Computed values

According to DFT (r2SCAN), the Ti-Ta-Al compound Ti2TaAl5 in #47 has a volumetric mass density of 5.376 g cm⁻³, a mean nearest-neighbor separation of 2.754 Å, a unit cell dimension a of 3.876 Å, a lattice parameter b of 4.037 Å, a unit cell dimension c of 8.123 Å and a mean Ta-site bond distance (CN = 12) of 2.843 Å.
At the DFT (r2SCAN) level, the V-Pt-Mg compound V6PtMg in #200 shows a volumetric mass density of 7.791 g cm⁻³, a mean nearest-neighbor separation of 2.445 Å, a unit cell dimension a of 4.819 Å and a mean Mg-site bond distance (CN = 12) of 2.705 Å.
At the hybrid DFT (HSE06) level, NaHTe in P21/m shows a volumetric mass density of 3.448 g cm⁻³, a mean nearest-neighbor separation of 2.051 Å, a unit cell dimension a of 4.477 Å, a lattice parameter b of 4.950 Å, a unit cell dimension c of 6.730 Å and an angle β between the conventional lattice vectors a and c of 101.7 deg.
At the hybrid DFT (HSE06) level, the lithium lutetium bismuth telluride Li2LuBiTe4 in #10 shows a volumetric mass density of 6.581 g cm⁻³, a mean nearest-neighbor separation of 3.036 Å, a unit cell dimension a of 7.476 Å, a lattice parameter b of 4.323 Å, a unit cell dimension c of 7.528 Å and an angle β between the conventional lattice vectors a and c of 109.6 deg.
At the DFT (r2SCAN) level, the Ta-Ti-Mo compound Ta2TiMo3 in #123 shows a volumetric mass density of 11.81 g cm⁻³, a mean nearest-neighbor separation of 2.766 Å, a unit cell dimension a of 3.201 Å, a unit cell dimension c of 9.576 Å and a mean Ti-site bond distance (CN = 8) of 2.758 Å.
According to DFT (r2SCAN), Y6C2NO3 in #12 has a volumetric mass density of 5.749 g cm⁻³, a mean nearest-neighbor separation of 2.446 Å, a unit cell dimension a of 6.038 Å, a lattice parameter b of 10.46 Å, a unit cell dimension c of 6.012 Å and an angle β between the conventional lattice vectors a and c of 109.5 deg.
At the DFT-PBEsol level, the strontium arsenide SrAs2 in #11 shows a volumetric mass density of 5.317 g cm⁻³, a mean nearest-neighbor separation of 2.731 Å, a unit cell dimension a of 4.546 Å, a lattice parameter b of 3.891 Å, a unit cell dimension c of 8.535 Å and an angle β between the conventional lattice vectors a and c of 100.7 deg.
At the DFT (r2SCAN) level, ScSe in P63/mmc shows a volumetric mass density of 4.963 g cm⁻³, a mean nearest-neighbor separation of 2.749 Å, a unit cell dimension a of 3.810 Å, a unit cell dimension c of 6.598 Å and a mean Se-site bond distance (CN = 6) of 2.749 Å.
At the DFT (r2SCAN) level, A15 Ti3Ir in Pm-3n (+3.6% biaxial strain in the (001) plane) shows a volumetric mass density of 8.798 g cm⁻³, a mean nearest-neighbor separation of 2.554 Å, a shortest bond length from Ir to its first coordination sphere of 2.700 Å, a first-shell Ir bond distance (max.) of 2.890 Å and a strain component in the direction normal to (001) of -5.252 %.
According to DFT-PBEsol, the praseodymium nickel oxide PrNiO3 in #167 has a volumetric mass density of 7.733 g cm⁻³, a mean nearest-neighbor separation of 1.998 Å, a unit cell dimension a of 5.405 Å, a unit cell dimension c of 12.61 Å and a mean Pr-site bond distance (CN = 9) of 2.527 Å. Experiment gives PrNiO3 (R-3c) a = 5.458, c = 13.106 Å (rhombohedral perovskite, 773 K, powder diffraction).
At the DFT (r2SCAN) level, Mg4Te3Se in #221 shows a volumetric mass density of 4.662 g cm⁻³, a mean nearest-neighbor separation of 2.920 Å, a unit cell dimension a of 5.839 Å, a mean bond length at the Se site for 6-fold coordination of 2.920 Å and a mean bond length at the Te site for 6-fold coordination of 2.920 Å.
According to DFT (r2SCAN), AuNaGeSe2 in #13 has a volumetric mass density of 5.831 g cm⁻³, a mean nearest-neighbor separation of 2.567 Å, a unit cell dimension a of 7.107 Å, a lattice parameter b of 4.945 Å, a unit cell dimension c of 7.426 Å and an angle β between the conventional lattice vectors a and c of 100.5 deg.
According to DFT (r2SCAN), the Zr-Ir-In compound ZrIr2In in #225 has a volumetric mass density of 14.16 g cm⁻³, a mean nearest-neighbor separation of 2.822 Å, a unit cell dimension a of 6.518 Å and a mean Zr-site bond distance (CN = 8) of 2.822 Å.
According to DFT (r2SCAN), In2GaAs2Sb in #156 has a volumetric mass density of 5.487 g cm⁻³, a mean nearest-neighbor separation of 2.624 Å, a unit cell dimension a of 4.325 Å, a unit cell dimension c of 10.66 Å and a mean In-site bond distance (CN = 4) of 2.683 Å.
At the DFT (r2SCAN) level, the Hf-Pt-Ni-Zn compound HfPtNiZn in #44 shows a volumetric mass density of 13.72 g cm⁻³, a mean nearest-neighbor separation of 2.691 Å and a mean bond length at the Hf site for 8-fold coordination of 2.694 Å.
At the r²SCAN+D3(BJ) level, the indium sulfide InS in #160 shows a volumetric mass density of 4.623 g cm⁻³, a mean nearest-neighbor separation of 2.521 Å, a unit cell dimension a of 3.870 Å, a unit cell dimension c of 24.40 Å and a mean S-site bond distance (CN = 3) of 2.521 Å. Experiment gives InS (Pnnm) a density of 5.18 g/cm³.
According to DFT (r2SCAN), Bi2Ba3O5Se in #123 has a volumetric mass density of 6.962 g cm⁻³, a mean nearest-neighbor separation of 2.530 Å, a unit cell dimension a of 4.547 Å, a unit cell dimension c of 11.41 Å and a mean Bi-site bond distance (CN = 5) of 2.245 Å.
At the DFT (r2SCAN) level, PtAsS in #31 shows a volumetric mass density of 9.030 g cm⁻³, a mean nearest-neighbor separation of 2.373 Å, a unit cell dimension a of 3.866 Å, a lattice parameter b of 4.868 Å, a unit cell dimension c of 5.902 Å and a mean Pt-site bond distance (CN = 6) of 2.509 Å.
At the DFT (r2SCAN) level, HgZnCuBSe4 in #82 shows a volumetric mass density of 6.507 g cm⁻³, a mean nearest-neighbor separation of 2.244 Å, a unit cell dimension a of 5.668 Å, a unit cell dimension c of 10.43 Å and an average distance from the Se site to its first coordination shell of 2.081 Å.
At the hybrid DFT (HSE06) level, Li2TiF6 in Fm-3m shows a volumetric mass density of 2.573 g cm⁻³, a mean nearest-neighbor separation of 2.044 Å, a unit cell dimension a of 7.684 Å and a mean Li-site bond distance (CN = 12) of 2.717 Å.
According to DFT (r2SCAN), the Mo-Ta-W compound MoTa2W3 in #123 has a volumetric mass density of 17.01 g cm⁻³, a mean nearest-neighbor separation of 2.761 Å, a unit cell dimension a of 3.199 Å, a unit cell dimension c of 9.633 Å and a mean Mo-site bond distance (CN = 8) of 2.744 Å.
According to DFT (r2SCAN), the copper thallium aluminum telluride Cu2TlAlTe4 in #121 has a volumetric mass density of 6.141 g cm⁻³, a mean nearest-neighbor separation of 2.632 Å, a unit cell dimension a of 6.196 Å, a unit cell dimension c of 12.24 Å and a mean Tl-site bond distance (CN = 4) of 2.903 Å.
According to DFT (r2SCAN), Rb3K3OSe2 in Fmm2 has a volumetric mass density of 3.228 g cm⁻³, a mean nearest-neighbor separation of 2.767 Å, a unit cell dimension a of 10.28 Å, a lattice parameter b of 10.52 Å, a unit cell dimension c of 10.42 Å and a mean Se-site bond distance (CN = 12) of 3.681 Å.
According to DFT (r2SCAN), ZnBaOSe in #186 has a volumetric mass density of 5.369 g cm⁻³, a mean nearest-neighbor separation of 2.217 Å, a unit cell dimension a of 4.164 Å, a unit cell dimension c of 12.26 Å and a mean Se-site bond distance (CN = 3) of 2.556 Å.